DFT results

Within r2SCAN, a neutral Pb vacancy (VPb) in tetragonal ordered PbHf₀.₅Ti₀.₅O₃ [I4mm, No. 107] is found to have a total magnetic moment change ΔM upon vacancy formation of 0.00 Bohr magnetons.
Within r2SCAN, a neutral Ni vacancy in PrNiBi [F-43m] (Ni-rich) is found to have a defect formation energy of -0.20 eV.